We ran r²SCAN on monoclinic NdYO$_{2}$(O$_{2}$) [Cm, #8] (temperature: 300) and found that its phonon thermal conductivity along the c axis at room temperature from r2SCAN Boltzmann transport calculations is 8.71 W/(m·K).

When orthorhombic Be$_{2}$GeO$_{4}$ [Pnma, #62] (temperature: 300) is calculated with r²SCAN, the phonon thermal conductivity along the c axis at room temperature from r2SCAN Boltzmann transport calculations is 35.04 W/(m·K) and the r2SCAN gain in phonon thermal conductivity at room temperature with all elements monoisotopic is 8.7 %.

We ran r²SCAN on tetragonal Cs$_{2}$SnBrCl$_{5}$ [I4mm, #107] (temperature: 300) and found that its phonon thermal conductivity along the c axis at room temperature from r2SCAN Boltzmann transport calculations is 0.40 W/(m·K).

When orthorhombic TlCu$_{2}$AsS$_{4}$ [Ama2, #40] (temperature: 300) is calculated with r²SCAN, the phonon thermal conductivity along the c axis at room temperature from r2SCAN Boltzmann transport calculations is 0.54 W/(m·K).

When CdIn2SnP4 [I-4] (temperature: 300) is calculated with r2SCAN+rVV10, the phonon thermal conductivity along the c axis at room temperature from r2SCAN Boltzmann transport calculations is 23.68 W/(m·K).

When monoclinic Cs$_{2}$HgZn$_{2}$SnTe$_{6}$ [C2/c, #15] (temperature: 300) is calculated with r2SCAN+rVV10, the phonon thermal conductivity along the c axis at room temperature from r2SCAN Boltzmann transport calculations is 0.23 W/(m·K).

We ran r²SCAN on CsHgAlTe3 [P21/c] (temperature: 300) and found that its phonon thermal conductivity along the c axis at room temperature from r2SCAN Boltzmann transport calculations is 0.35 W/(m·K).

When tetragonal Cd$_{2}$GeTe$_{4}$ [I$\bar{4}$, #82] (temperature: 300) is calculated with r2SCAN+rVV10, the phonon thermal conductivity along the c axis at room temperature from r2SCAN Boltzmann transport calculations is 1.72 W/(m·K).

When hexagonal Y$_{2}$CF$_{2}$ [P6$_{3}$mc, #186] (temperature: 300) is calculated with r²SCAN, the phonon thermal conductivity along the c axis at room temperature from r2SCAN Boltzmann transport calculations is 1.76 W/(m·K).

When chalcopyrite BeSiN$_{2}$ (temperature: 300, grain: 20) is calculated with r²SCAN, the phonon thermal conductivity along the c axis at room temperature from r2SCAN Boltzmann transport calculations is 204.95 W/(m·K).

We ran r²SCAN on hexagonal RaNiO$_{3}$ [P6$_{3}$/mmc, #194] (temperature: 300) and found that its phonon thermal conductivity along the c axis at room temperature from r2SCAN Boltzmann transport calculations is 57.18 W/(m·K).

We ran r²SCAN on 2H-CuAlO$_{2}$ (temperature: 300, grain: 20) and found that its phonon thermal conductivity along the c axis at room temperature from r2SCAN Boltzmann transport calculations is 78.87 W/(m·K). When CuAlO2 (delafossite, R-3m) is measured, the thermal conductivity is 3.5 W/(m K) (298 K, bulk material).

We ran r²SCAN on triclinic LaLu(BO$_{3}$)$_{2}$ [P$\bar{1}$, #2] (temperature: 300) and found that its phonon thermal conductivity along the c axis at room temperature from r2SCAN Boltzmann transport calculations is 1.20 W/(m·K).

We ran r2SCAN+D4 on rhombohedral ZnAs$_{2}$Cl$_{2}$ [R$\bar{3}$m, #166] (temperature: 300) and found that its phonon thermal conductivity along the c axis at room temperature from r2SCAN Boltzmann transport calculations is 0.37 W/(m·K).

When Cs2LiBi [P63/mmc] (temperature: 300) is calculated with r2SCAN+rVV10, the phonon thermal conductivity along the c axis at room temperature from r2SCAN Boltzmann transport calculations is 0.69 W/(m·K).

We ran r²SCAN on tetragonal ZnSnN$_{2}$ [P$\bar{4}$m2, #115] (temperature: 300) and found that its phonon thermal conductivity along the c axis at room temperature from r2SCAN Boltzmann transport calculations is 51.32 W/(m·K).